Calculated properties

| Compound | System | Functional | Remark | ⁷¹Ga QCC (C_Q) [MHz] |
|---|---|---|---|---|
| amorphous InGaZnO4 of low density (5.24 g/cm³) | Ga atom (bonded to 4 O at 1.83 to 1.91 Å) (the lower in coupling of 2 such), defect-free, quenched sample 7 | r²SCAN with semicore states | such values missed their lab check; a learned potential made the glass | -16.6 |